formula & space group & method & remark & ΔE$_{mix}$ vs. Cmmm ScTaO$_{4}$ and Cmmm ScNbO$_{4}$ [meV/atom] \\
\hline
ordered ScTa$_{0.5}$Nb$_{0.5}$O$_{4}$ & Immm, #71 & HSE06 hybrid DFT & doubtful: it includes the strain energy of another functional's geometry & 0.158 \\